Formula & Case & Functional & Remark & Result \\
\hline
the reaction SiCl3N(CH3)2* → SiCl2N(CH3)2* + Cl* on Si-terminated HfSi(210) (axes b < c < a) & - & RPBE//rev-vdW-DF2 & - & transition-state energy referenced to the vapor-phase reactant 0.67 eV \\
reaction Ru(cymene)(tmm)* → Ru(cyclo[C(CH(CH3)2)CHCHC(CH2)CHCH])(tmm)* + H* on Ru(0001) precovered with 5.0 O per nm² & 1.59 nm² cell, cymene: p-cymene, tmm: trimethylenemethane & r²SCAN+rVV10//rev-vdW-DF2 & the same calculation in rev-vdW-DF2 missed its lab check on clean surfaces' barriers; any barrier to entering the layer is left out & transition-state energy referenced to the vapor-phase reactant -1.41 eV \\
NbCl$_{5}$(ads) → NbCl$_{4}$(ads) + Cl(ads) on NbSi$_{2}$(10$\bar{1}$2) (Si termination, Nb precoverage 16.9 nm⁻²) & 1.53 nm² cell & rev-vdW-DF2 & this method missed its lab check on clean surfaces' barriers; the surface itself rearranges; counts from the reactant's rearranged layer; the top may be too high, as its layer is in a higher form than the reactant's; the layer is metastable; only an estimate, as no saddle converged & transition-state energy referenced to the vapor-phase reactant -6.75 eV \\
RuH$_{2}$(PF$_{3}$)$_{4}$* → RuH(PF$_{3}$)$_{4}$* + H* on the Al-terminated RuAl(100) surface with 2.5 CH$_{3}$/nm² preadsorbed & 1.61 nm² cell & r²SCAN+rVV10//rev-vdW-DF2 & the same calculation in rev-vdW-DF2 missed its lab check on clean surfaces' barriers; any barrier to entering the layer is left out; only an estimate, as no saddle converged & transition-state energy referenced to the vapor-phase reactant -0.54 eV \\
splitting of surface-bound N$_{2}$H$_{4}$ into 2 surface-bound NH$_{2}$ fragments on iridium(111) with a pre-existing fluorine coverage of 7.8 atoms per nm² & 1.03 nm² cell & r²SCAN+rVV10//rev-vdW-DF2 & the same calculation in rev-vdW-DF2 missed its lab check on clean surfaces' barriers; any barrier to entering the layer is left out & transition-state energy referenced to the vapor-phase reactant -3.42 eV \\
SiI$_{3}$OC(CH$_{3}$)(CHC(CH$_{3}$)(O))* → acac* + SiI$_{3}$* on Co/Si-terminated CoSi$_{2}$(110) & acac: acetylacetonate & r²SCAN+rVV10//rev-vdW-DF2 & the same calculation in rev-vdW-DF2 missed its lab check; a lower path, on which other bonds change too, may exist & transition-state energy referenced to the vapor-phase reactant -1.77 eV \\
dissociation of adsorbed MoOCl$_{4}$ into adsorbed MoOCl$_{3}$ and Cl on B-precovered Mo(321) (16.2 B atoms per nm²) & 1.11 nm² cell & r²SCAN+rVV10//rev-vdW-DF2 & the same calculation in rev-vdW-DF2 missed its lab check on clean surfaces' barriers; the search may have missed a lower arrangement of the layer & transition-state energy referenced to the vapor-phase reactant -4.00 eV; transition-state energy relative to that on the clean surface, both referenced to the gas phase 3.54 eV \\
reaction NiCp(NO)* → Ni(NO)* + (Cp)* on Ni/Si-terminated NiSi(111) precovered with 5.2 Cl per nm² & 1.16 nm² cell & RPBE//rev-vdW-DF2 & the saddle has no imaginary mode on a rigid slab; the surface itself rearranges; the layer rearranges into a higher form than its reference, and a lower one may exist; the search may have missed a lower arrangement of the layer; a lower path may have been missed; DFT didn't follow the whole path & transition-state energy referenced to the vapor-phase reactant 2.46 eV \\